Simulation summary

## RhCuLi2F8 (space group Cmmm)
r2SCAN+U results
energy above hull (E_hull): 22 meV atom⁻¹
theoretical density: 4.18 g/cm^3

## MgYB (space group Cmcm)
DFT (r2SCAN) results
spectral width of the indefinite-permittivity range: 0.00 eV
absorptive part ε_2 of the interband dielectric function averaged from 800 to 2500 nm: 28

## Al3Cu2CoZrSc2 (space group Amm2)
DFT (r2SCAN) results
formation enthalpy: -0.47 eV/atom

## K2GeOS2 (space group C2/m)
r2SCAN+rVV10 results
occupation n_3p per K atom: 6.0
band center ε_3p − E_VBM of occupied K states: -12.47 eV
occupation n_4s per Ge atom: 0.9
band center ε_4s − E_VBM of occupied Ge states: -8.52 eV
occupation n_4p per Ge atom: 1.6
band center ε_4p − E_VBM of occupied Ge states: -4.78 eV